Computed values

1. ordered Ga0.25Sc0.25In0.5N (Cmmm): DFT (PBEsol) formation energy -0.39 eV/atom
2. Cu6SnSb (Fm-3m): TPSS formation energy 0.04 eV/atom
3. Pd7Ga (Fm-3m): DFT (PBEsol) formation energy -0.25 eV/atom
4. Ca2HgSi (Fm-3m): TPSS formation energy -0.52 eV/atom
5. LuLaO2 (R-3m): MS0 (remark: doubtful: it includes the strain energy of another functional's geometry) formation energy -3.01 eV/atom
6. Ba4OSe3 (R-3m): SevenNet-l3i5 (machine-learned potential) formation energy -2.09 eV/atom
7. TiSi4C5 (P3m1): HSE06 hybrid DFT (remark: doubtful: it includes the strain energy of another functional's geometry) formation energy -0.24 eV/atom
8. Tl2SrSnTe4 (I-42m): DFT (PBEsol) formation energy -0.57 eV/atom
9. ScCuS2 (R3m): DFT (PBEsol) formation energy -1.32 eV/atom
10. Pd5CdP (P4/mmm): SevenNet-0 (machine-learned potential) formation energy -0.46 eV/atom
11. K3H2Cl (P-3m1): SevenNet-0 (machine-learned potential) formation energy -0.78 eV/atom
12. NaLi2LaP2 (P-3m1): r2SCAN meta-GGA formation energy -1.11 eV/atom